Q: What does DFT (PBEsol) give for the (110) facet of Au2 Y3 Zn1 (space group P4/mmm, #123) (7.5-Å-thick slab)?
A: The theoretical band gap Eg is 0.00 eV.

Q: What does r2SCAN+D3(BJ)-ATM give for a neutral indium-on-palladium antisite (site 1 of 4) in Cu1 In2 Pd9 (space group P4/mmm, #123) (24-atom simulation cell, with respect to the elemental phases)?
A: The energy of formation is -1.71 eV.